[DFT-HSE06] Hf2Zr2Al3 (Cmmm), neutral Zr vacancy, 28-site supercell: density of states within about 0.4 eV of the Fermi level = 0.505 states/eV per atom
[optB88-vdW] Mg4La5Al (P4/mmm): density of states within about 0.4 eV of the Fermi level = 0.957 states/eV per atom
[DFT-PBEsol] ZrFe5Ga7 (C2) (remark: doubtful: it relaxed to a cell whose proportions differ from the given one's by over 8%): density of states within about 0.4 eV of the Fermi level = 0.638 states/eV per atom, spin polarisation near the Fermi level = -19.34 %, largest spin moment on one atom = 2.195 μB
[v2-sregTM] Sc8C3Se4O (R-3m): density of states within about 0.4 eV of the Fermi level = 0.288 states/eV per atom
[MS0] Mg3Ga (P-6m2), neutral interstitial Mg, 48-site supercell: density of states within about 0.4 eV of the Fermi level = 0.376 states/eV per atom
[TM] MnFe2Si (Fm-3m), Au substituting for Fe, 1 in 16: density of states within about 0.4 eV of the Fermi level = 0.742 states/eV per atom, spin polarisation near the Fermi level = 84.19 %, net spin moment of the cell = 27 μB, largest spin moment on one atom = 2.563 μB
[DFT-r2SCAN] BaAu3Ga2 (P6/mmm), Pt substituting for Au, 1 in 18: density of states within about 0.4 eV of the Fermi level = 0.418 states/eV per atom
[r2SCAN+rVV10] Y2Cu4GaAl3 (P-4m2), Si substituting for Ga, substitution level 1/4: density of states within about 0.4 eV of the Fermi level = 0.433 states/eV per atom
[DFT-PBEsol] Ba6RhPd (C2/m): density of states within about 0.4 eV of the Fermi level = 0.749 states/eV per atom
[DFT-PBEsol] Mg3Y3RhAgCu (P3), neutral Mg vacancy, 27-site supercell: density of states within about 0.4 eV of the Fermi level = 0.752 states/eV per atom
[r2SCAN+SOC] BaAuAl6 (P4/mmm), neutral Al vacancy (9-fold site), 32-site supercell: density of states within about 0.4 eV of the Fermi level = 0.272 states/eV per atom
[r2SCAN-L] TiHfTaSe6 (P3m1), neutral H interstitial, 36-site supercell: density of states within about 0.4 eV of the Fermi level = 0.408 states/eV per atom
[DFT-HSE06] NbVSi (Pnma): density of states within about 0.4 eV of the Fermi level = 0.314 states/eV per atom
[DFT (LDA)] beta-MoGe2, Mn substituting for Ge, 25% Mn doping: density of states within about 0.4 eV of the Fermi level = 0.663 states/eV per atom, spin polarisation near the Fermi level = 30.08 %, net spin moment of the cell = 2.695 μB, largest spin moment on one atom = 2.513 μB
[DFT-HSE06] Ru3PtPd2Si3 (Pm), Zn substituting for Pt, substitution level 1/4: density of states within about 0.4 eV of the Fermi level = 0.454 states/eV per atom
[OFR2] NbIr (P4/mmm): density of states within about 0.4 eV of the Fermi level = 0.851 states/eV per atom